DFT results

Calculations on O/Re/Re/V(110) at +5.5% strain with r²SCAN (our DFT code, free layers: 2, layers: 4, spin orbit: False) yield a O adsorption energy at 1/4 ML of -4.02 eV and a O adsorption energy from 1/4 to 1/2 ML of -3.77 eV. Calculations on O/Ag(111) with HSE06 (VASP) yield a O adsorption energy at 1/4 ML of 0.20 eV and a change in work function at 1/4 ML of 1.4 eV. With the mean of r²SCAN and BEEF-vdW, we obtain for O on the Re(0001)-supported Ru monolayer with an interlayer of Ir (slab strained by +8%) a O adsorption energy at 1/4 ML of -3.41 eV, a upright O vibration at 1/4 ML of 380 cm⁻¹ and an energy of swapping the top two layers under oxygen of 0.20 eV/atom. Calculations on oxygen on a monolayer of Pt on Ir on Ta(110) with PET-MAD (a learned potential) yield a O adsorption energy at 1/4 ML of -2.34 eV, a O adsorption energy from 1/4 to 1/2 ML of -1.78 eV, a O adsorption energy from 1/2 to 1 ML of -1.06 eV and a upright O vibration at 1/4 ML of 392 cm⁻¹. Calculations on O_ads on Ru(0001) covered with one monolayer of Pd (strain = +1.2%) with PET-MAD (a learned potential) yield a O adsorption energy at 1/4 ML of -1.82 eV, a O adsorption energy from 1/4 to 1/2 ML of -1.15 eV, a O adsorption energy from 1/2 to 1 ML of 0.0829 eV and a upright O vibration at 1/4 ML of 454 cm⁻¹. With PET-MAD (a learned potential), we obtain for O* on strained Fe(110) (ε = +8%) a O adsorption energy at 1/4 ML of -4.54 eV, a O adsorption energy from 1/4 to 1/2 ML of -4.23 eV, a O adsorption energy from 1/2 to 1 ML of -3.24 eV and a upright O vibration at 1/4 ML of 409 cm⁻¹. With BEEF-vdW (VASP), we obtain for O/Ru(0001) a O adsorption energy at 1/4 ML of -2.70 eV, a O adsorption energy from 1/4 to 1/2 ML of -2.13 eV, a change in work function at 1/4 ML of 0.35 eV and a upright O vibration at 1/4 ML of 469 cm⁻¹. Calculations on O* on strained Nb(110) (ε = +2%) with r²SCAN (our DFT code, free layers: 2, k points: 12, layers: 4, vacuum ang: 18) yield a O adsorption energy at 1/4 ML of -5.15 eV and a change in work function at 1/4 ML of -0.17 eV. Calculations on O on the Cu(111)-supported Ir monolayer with an interlayer of Pd (slab strained by +5.2%) with PET-MAD (a learned potential, free layers: 5, layers: 8) yield a O adsorption energy at 1/4 ML of -3.54 eV, a O adsorption energy from 1/4 to 1/2 ML of -2.61 eV, a O adsorption energy from 1/2 to 1 ML of -0.75 eV and a upright O vibration at 1/4 ML of 567 cm⁻¹. Calculations on O* on strained Pt(111) (ε = +5%) with the mean of r²SCAN and BEEF-vdW yield a O adsorption energy at 1/4 ML of -1.48 eV, a O adsorption energy from 1/4 to 1/2 ML of -1.10 eV, a O adsorption energy from 1/2 to 1 ML of -0.145 eV, a change in work function at 1/4 ML of 0.15 eV and an energy of swapping the top two layers under oxygen of 0.00 eV/atom. Calculations on an O adlayer on a monolayer V film on the Ir(111) substrate with r²SCAN (our DFT code, free layers: 2, layers: 4) yield a O adsorption energy at 1/4 ML of -6.05 eV, a O adsorption energy from 1/4 to 1/2 ML of -5.40 eV, a O adsorption energy from 1/2 to 1 ML of -4.22 eV, a change in work function at 1/4 ML of -0.33 eV and a upright O vibration at 1/4 ML of 527 cm⁻¹. With PET-MAD (a learned potential), we obtain for O/Au/Au/Nb(110) at +2% strain a O adsorption energy at 1/4 ML of -1.08 eV, a O adsorption energy from 1/4 to 1/2 ML of -0.684 eV, a O adsorption energy from 1/2 to 1 ML of 1.29 eV and a upright O vibration at 1/4 ML of 231 cm⁻¹. With the mean of r²SCAN and BEEF-vdW, we obtain for O/Th(111) a O adsorption energy at 1/4 ML of -5.42 eV, a O adsorption energy from 1/4 to 1/2 ML of -5.37 eV, a O adsorption energy from 1/2 to 1 ML of -5.38 eV, a upright O vibration at 1/4 ML of 350 cm⁻¹ and an energy of swapping the top two layers under oxygen of 0.00 eV/atom. With the mean of r²SCAN and BEEF-vdW, we obtain for O* on strained Re(0001) (ε = +2%) a O adsorption energy at 1/4 ML of -3.70 eV, a O adsorption energy from 1/4 to 1/2 ML of -3.56 eV, a O adsorption energy from 1/2 to 1 ML of -3.08 eV, a upright O vibration at 1/4 ML of 523 cm⁻¹ and an energy of swapping the top two layers under oxygen of 0.00 eV/atom. Calculations on O on the Pt(111)-supported Re monolayer with an interlayer of Ru (slab strained by +1.5%) with r²SCAN (VASP, free layers: 2, layers: 4) yield a O adsorption energy at 1/4 ML of -3.86 eV and a O adsorption energy from 1/4 to 1/2 ML of -3.72 eV. With PET-MAD (a learned potential), we obtain for oxygen chemisorbed on a one-atom-thick rhodium overlayer on rhenium on the (111) face of platinum a O adsorption energy at 1/4 ML of -2.68 eV, a O adsorption energy from 1/4 to 1/2 ML of -2.14 eV, a O adsorption energy from 1/2 to 1 ML of -1.19 eV and a upright O vibration at 1/4 ML of 427 cm⁻¹. Calculations on oxygen chemisorbed on a one-atom-thick aluminum overlayer on osmium on the (111) face of iridium with the mean of r²SCAN and BEEF-vdW yield a O adsorption energy at 1/4 ML of -4.84 eV, a O adsorption energy from 1/4 to 1/2 ML of -4.78 eV, a O adsorption energy from 1/2 to 1 ML of -4.92 eV, a change in work function at 1/4 ML of 0.28 eV, a upright O vibration at 1/4 ML of 480 cm⁻¹ and an energy of swapping the top two layers under oxygen of 0.97 eV/atom. With r²SCAN (VASP), we obtain for oxygen on Zr(0001) a O adsorption energy at 1/4 ML of -6.20 eV, a O adsorption energy from 1/4 to 1/2 ML of -6.10 eV, a O adsorption energy from 1/2 to 1 ML of -5.58 eV, a change in work function at 1/4 ML of -0.15 eV and a upright O vibration at 1/4 ML of 415 cm⁻¹. With the mean of r²SCAN and BEEF-vdW, we obtain for an O adlayer on a monolayer Al film on the Ru(0001) substrate a O adsorption energy at 1/4 ML of -4.56 eV, a O adsorption energy from 1/4 to 1/2 ML of -4.49 eV, a O adsorption energy from 1/2 to 1 ML of -4.60 eV, a change in work function at 1/4 ML of 0.38 eV, a upright O vibration at 1/4 ML of 477 cm⁻¹ and an energy of swapping the top two layers under oxygen of 1.2 eV/atom. With the mean of r²SCAN and BEEF-vdW, we obtain for the O-covered Nb–Mo–Nb(110) surface a O adsorption energy at 1/4 ML of -4.81 eV, a O adsorption energy from 1/4 to 1/2 ML of -4.57 eV, a change in work function at 1/4 ML of 0.01 eV, a upright O vibration at 1/4 ML of 481 cm⁻¹ and an energy of swapping the top two layers under oxygen of 0.59 eV/atom. Calculations on O* on strained Ir(111) (ε = +0.8%) with PET-MAD (a learned potential) yield a O adsorption energy at 1/4 ML of -2.78 eV, a O adsorption energy from 1/4 to 1/2 ML of -2.43 eV, a O adsorption energy from 1/2 to 1 ML of -1.24 eV and a upright O vibration at 1/4 ML of 466 cm⁻¹. With the mean of r²SCAN and BEEF-vdW, we obtain for O on Pt–Ir–Pt(111) under +2.5% strain a O adsorption energy at 1/4 ML of -1.13 eV, a O adsorption energy from 1/4 to 1/2 ML of -0.793 eV, a O adsorption energy from 1/2 to 1 ML of 0.0395 eV, a upright O vibration at 1/4 ML of 394 cm⁻¹ and an energy of swapping the top two layers under oxygen of -0.14 eV/atom. Calculations on O on the W(110)-supported Mo monolayer with an interlayer of Ru (slab strained by -4.5%) with BEEF-vdW (Quantum ESPRESSO) yield a O adsorption energy at 1/4 ML of -3.98 eV, a O adsorption energy from 1/4 to 1/2 ML of -3.96 eV and a O adsorption energy from 1/2 to 1 ML of -2.59 eV. Calculations on oxygen on a monolayer of Ni on Os on Ru(0001) at -2.5% strain with PET-MAD (a learned potential) yield a O adsorption energy at 1/4 ML of -3.60 eV, a O adsorption energy from 1/4 to 1/2 ML of -3.00 eV, a O adsorption energy from 1/2 to 1 ML of -1.80 eV and a upright O vibration at 1/4 ML of 462 cm⁻¹.